Simulation summary

AgSeO2F in P2_1/m, No. 11 by DFT (PBEsol) (remark: doubtful) => harmonic mean of the directional hole effective masses 4.657 m_0
Rb2SrSn2S4 in C2/m, No. 12, +2% equibiaxial strain in (001) by WC => harmonic mean of the directional hole effective masses 0.642 m_0
Pb5HgSe3Te3 in P3m1 by r2SCAN meta-GGA => harmonic mean of the directional hole effective masses 0.315 m_0
LiSbF6 in Fm-3m, No. 225 by SCAN+rVV10 (remark: doubtful) => harmonic mean of the directional hole effective masses 2.886 m_0
SnGe2SiO8 in Cmmm, +0.8% uniaxial strain along [010] by r2SCAN meta-GGA => harmonic mean of the directional hole effective masses 1.435 m_0, strain energy 0.726 meV/atom, uniaxial normal stress (compression negative) 3.560 GPa
Cs2Ag2HfS4 in C222, No. 21, at the lattice parameters of Cs2Na2HfS4 by DFT (PBEsol) (remark: doubtful) => harmonic mean of the directional hole effective masses 1.140 m_0
cubic KCdF3 in Pm-3m, on the lattice of RbCdF3 by HSE06 hybrid DFT (remark: doubtful) => harmonic mean of the directional hole effective masses 1.025 m_0
GaAl2As3 in P3m1, No. 156, +3.6% equibiaxial strain in (0001) by MGGAC => harmonic mean of the directional hole effective masses 0.294 m_0